HfO2 with a Pt3Be metal gate; DFT-r2SCAN (remark: a learned potential made the glass); work function Φ of the detached electrode 4.91 eV; unrelaxed W_sep 2.00 J m-2
Al2O3 with a Pt3Os metal gate; DFT-r2SCAN (remark: a learned potential made the glass); work function Φ of the detached electrode 5.21 eV; unrelaxed W_sep 1.37 J m-2
ZrO2 with an Ir3Ta metal gate; DFT-r2SCAN (remark: a learned potential made the glass); work function Φ of the detached electrode 4.60 eV; unrelaxed W_sep 2.77 J m-2
Al2O3 with a Tl metal gate; DFT-r2SCAN (remark: a learned potential made the glass); work function Φ of the detached electrode 3.44 eV; unrelaxed W_sep 0.296 J m-2
ZrO2 with an AlBe metal gate; DFT-r2SCAN (remark: a learned potential made the glass); work function Φ of the detached electrode 4.12 eV; unrelaxed W_sep 2.60 J m-2
BaPt on amorphous HfSiO4; DFT-r2SCAN (remark: a learned potential made the glass); work function Φ of the detached electrode 2.25 eV; unrelaxed W_sep 1.75 J m-2
HfSiO4 with a CoHf metal gate; DFT-r2SCAN (remark: a learned potential made the glass); work function Φ of the detached electrode 3.41 eV; unrelaxed W_sep 2.15 J m-2
Hf on amorphous ZrO2; DFT-r2SCAN (remark: a learned potential made the glass); work function Φ of the detached electrode 3.54 eV; unrelaxed W_sep 4.61 J m-2
Mg3Sr on amorphous HfSiO4; DFT-r2SCAN (remark: a learned potential made the glass); work function Φ of the detached electrode 2.70 eV
HfO2 with a Sb3Ti metal gate; DFT-r2SCAN (remark: a learned potential made the glass); work function Φ of the detached electrode 4.21 eV; unrelaxed W_sep 0.702 J m-2